| Formula | Symmetry | Method | Remark | Result |
|---|---|---|---|---|
| RbNa2NbO4 | I-42m | r2SCAN meta-GGA | - | lowest optical phonon at the zone centre (negative if imaginary) 105.8 cm⁻¹; mean electronic relative permittivity 2.733; long-wavelength refractive index (mean over directions) 1.653; birefringence (extraordinary less ordinary index) 0.015 |
| orthorhombic InAlAsSb | P222₁ | r2SCAN meta-GGA | without LO-TO splitting | top optical phonon 330 cm⁻¹ |